We ran GGA-PBEsol on Ga6O (R-3m) and found that its atomic volume is 20 Å3/atom.